| formula | space group | method | enthalpy of formation [eV per atom] |
|---|---|---|---|
| Ga4Se3S | P3m1 | PET-OMAD-S+D3(BJ) (machine-learned potential) | -0.56 |